Within HSE06+D3, Cd3BeSe4 (space group I-42m) is found to have an energy of formation of -0.73 eV per atom.
KZr5Te10 (space group P-1, no. 2) was studied in DFT-LDA, where its energy of formation equals -0.90 eV per atom.
Ti3GeO8 (space group Cmmm, no. 65) was studied in r²SCAN, where its energy of formation equals -2.92 eV per atom.
Ca3PtAl8O16 (space group Cm, no. 8) was studied in r²SCAN, where its energy of formation equals -3.05 eV per atom.
WAl31Bi16P16 (space group C2) was studied in r2SCANh, where its energy of formation equals -0.28 eV per atom.
NbCd8Zn7Si16P32 (space group I-4, no. 82) was studied in r²SCAN, where its energy of formation equals -0.30 eV per atom.
Within r2SCAN+rVV10, Hg2SnGeAs4 (space group I-4, no. 82) is found to have an energy of formation of -0.01 eV per atom.
Within r2SCAN+rVV10, Bi13O20 (space group P23, no. 195) is found to have an energy of formation of -1.31 eV per atom.
skutterudite CoAs3 was studied in r²SCAN, where its energy of formation equals -0.28 eV per atom.
Within r2SCAN+rVV10, Sr3Ni2Ga9 (space group Immm, no. 71) is found to have an energy of formation of -0.44 eV per atom.
Within r²SCAN, Fe6CoAl (space group R3m, no. 160) is found to have an energy of formation of -0.15 eV per atom.
Tb2Ni2Zn (space group Immm, no. 71) was studied in GGA-PBEsol, where its energy of formation equals -0.46 eV per atom.